Within r2SCAN+SOC, electrons in CdIn2Se4 (space group I-42m) is found to have a thermopower at 300 K for a doping level of 1e+18 cm⁻³ of -243 uV/K, a thermopower at 300 K for a doping level of 1e+19 cm⁻³ of -88 uV/K and a thermopower at 300 K for a doping level of 1e+20 cm⁻³ of -25 uV/K.
KSbB$_{2}$O$_{6}$ (space group Cc) was studied in r²SCAN, where its highest longitudinal-optic (LO) polar mode frequency equals 1499 cm⁻¹.
C2H8Cl2MnN4O2 (space group Iba2) was studied in r2SCAN+rVV10, where its c$_{v}$ at 298 K equals 0.962 J/g·K.
ordered W$_{0.75}$Mo$_{0.25}$Te$_{0.5}$Se$_{1.5}$ (space group P-6m2) (at a temperature of 600 K) was studied in r2SCAN+rVV10, where its third-order anharmonic force in classically sampled thermal configurations as a percent of the harmonic force equals 17, its percentage contribution of four-phonon processes to the scattering of heat-carrying phonons equals 5 and its off-diagonal contribution to lattice thermal conductivity in percent equals 0.00.
MgAl$_{2}$Te$_{3}$Se (space group P1) was studied in r²SCAN, where its powder d$_{eff}$ equals 19.7 pm/V, its largest second-harmonic generation d coefficient for all-parallel polarisations equals 31.9 pm/V and its Miller's delta equals 0.154 pm/V.
Within HSE06+SOC, holes in the valence band of BaPt(PO$_{4}$)$_{2}$ (space group C2/m) is found to have a peak relaxation-time-normalized power factor at 300 K of 8.0 ×10¹⁰ W/(m K² s), a peak relaxation-time-normalized power factor at 600 K of 15 ×10¹⁰ W/(m K² s) and a peak relaxation-time-normalized power factor at 900 K of 17 ×10¹⁰ W/(m K² s).
Within r²SCAN, MgSiTeO$_{6}$ (space group P-31c) (at a temperature of 600 K) is found to have an intragranular κ$_{lat}$ along the a axis (grain size 100 nm) of 6.6 W/m-K, a phonon thermal conductivity in the b direction inside one 100 nm grain of 6.6 W/m-K and a lattice contribution to the thermal conductivity along c within one grain of size 100 nm of 2.8 W/m-K.
D019 MoRh3 (space group P63/mmc) (at 600 K) was studied in r²SCAN (remark: metallic, and in good metals electrons carry most of the heat; by r2SCAN, their part is 37 W/(m K) at 300 K; the lattice part leaves out scattering by electrons, so may be too high), where its phonon thermal conductivity along the a axis equals 7.0 W/m-K, its lattice thermal conductivity along [010] equals 7.0 W/m-K and its lattice thermal conductivity along the c axis equals 12 W/m-K.
GaSiPS (space group P3m1) was studied in r2SCAN and r2SCAN+rVV10, where its low-frequency dielectric constant equals 8.6.
Within r2SCAN+SOC, electrons in CuP2 (space group P21/c) (remark: The undoped crystal's own electrons and holes change the coefficient by 10 μV/K or more up to 10¹⁸ per cm³ at 900 K, and the second set's often at heavier doping and lower temperature too. Those values hang on the gap, and on giving electrons and holes the same relaxation time. r2SCAN usually makes a gap too narrow. HSE06 gives these bands a gap of 1.52 eV) is found to have a thermopower at 900 K for a doping level of 1e+18 cm⁻³ of -363 uV/K, a thermopower at 900 K for a doping level of 1e+19 cm⁻³ of -497 uV/K, a thermopower at 900 K for a doping level of 1e+20 cm⁻³ of -310 uV/K and a thermopower at 900 K for a doping level of 1e+21 cm⁻³ of -157 uV/K.
Within r2SCAN+U, CaMnSbO$_{6}$ (space group P-31c) (at a temperature of 600 K) is found to have a cutoff frequency for 50% of the phonon heat transport in 100 nm grains of 78 cm⁻¹ and a cutoff frequency for 90% of the phonon heat transport in 100 nm grains of 168 cm⁻¹.
Within r2SCAN+SOC, Ag$_{5}$InF$_{8}$ (space group C2/m) (remark: The undoped crystal's own electrons and holes change the coefficient by 10 μV/K or more up to 10¹⁸ per cm³ at 600 K and up to 10²⁰ at 900 K, and the second set's often at heavier doping and lower temperature too. Those values, of which some even have their sign reversed, hang on the gap, and on giving electrons and holes the same relaxation time. r2SCAN usually makes a gap too narrow. HSE06 gives these bands a gap of 2.23 eV; The holes are so heavy that they may hop rather than move in bands, which the calculation assumes) is found to have a thermoelectric power of the undoped crystal at 600 K with density-of-states scattering of -645 uV/K and a thermoelectric power of the undoped crystal at 900 K with density-of-states scattering of -420 uV/K.